Computed values

Mg$_4$ZnCd$_2$O$_7$ (Cm) / GGA-PBEsol (remark: doubtful: it includes the strain energy of another functional's geometry) / E$_{mix}$ (ref. Mg$_4$Zn$_3$O$_7$ and Mg$_4$Cd$_3$O$_7$, both C2/m) 17.67 meV/atom